Simulation summary

compound & symmetry & case & method & remark & vacancy trapping energy of interstitial oxygen neglecting zero-point energy (positive when trapping is favorable) [eV] & interstitial O–vacancy binding energy including zero-point energy (positive = attractive) [eV] \\
\hline
titanium carbide & No. 225 & one O atom captured by the C monovacancy, O coordinated by 6 Ti & DFT (r2SCAN) & not checked against measurements & 4.19 & 4.19 \\